First-principles data

formula, space group, system, functional, net magnetic moment of the simulation cell (spin only) [μ_B], maximum spin magnetic moment on a single atom [μ_B]
Si2GeN4, P21/m, "neutral Si vacancy (site 2 of 2), 42-atom cell", PBEsol, 3.948, 0.690